{"formula": "As≡C3 in place of •Si≡C3 near the {0001} 4H-SiC–SiO2 interface", "case": "at a depth of 0.8 Å in 4H-SiC, measured from interface 1 between its Si face (0001) and SiO2", "xc": "TASK", "remark": "one site in one model; one charge is only metastable; the same calculation in HSE06 missed its lab check", "thermodynamic charge-state transition energy (+2/+1) measured from the valence band top of 4H-SiC [eV]": -0.60}
{"formula": "C dangling bond (backed by three Si) with added OH near the interface of Al2O3 on 4H-SiC(0001)", "case": "at a depth of 1.0 Å in 4H-SiC, measured from interface 2 between its C face (000-1) and Al2O3", "xc": "HSE06 hybrid DFT", "remark": "one site in one model; a metastable level; a lower structure may be missing; includes a wider rearrangement of the stack; involves a charge that breaks a bond of the interface's own; the carrier is trapped on other atoms nearby; its depth differs with its charge; this method missed its lab check", "thermodynamic charge-state transition energy (0/-2) measured from the valence band top of 4H-SiC [eV]": 1.03, "thermodynamic charge-state transition energy (-1/-2) measured from the valence band top of 4H-SiC [eV]": 0.37}